Computed values

Compound & Space group & Case & Functional & Remark & log10 of the oxygen solubility (atoms per host atom) at 100 °C & log10 of the oxygen solubility (atoms per host atom) at 400 °C & log10 of the oxygen solubility (atoms per host atom) at 800 °C \\
\hline
NiSi$_{2}$ (nickel silicide) & Fm-3m & $\mathrm{O_{i}}$ center, H$_{2}$O and H$_{2}$ partial pressures of 1 bar each, compound formation neglected & DFT (r2SCAN) & not checked against measurements & -19.1 & -11.3 & -7.5 \\
Ta$_{4}$N$_{5}$ (tantalum nitride) & I4/m & $\mathrm{O_{i}}$ center, H$_{2}$O and H$_{2}$ partial pressures of 1 bar each, compound formation neglected & DFT (r2SCAN) & not checked against measurements & -41.6 & -24.2 & -16.0 \\